Simulation summary

LAK gives Ag5Zn3 (Amm2) (remark: doubtful: it includes the strain energy of another functional's geometry) an energy of mixing from Zn and Ag in the P63/mmc structure of 34.49 meV/atom.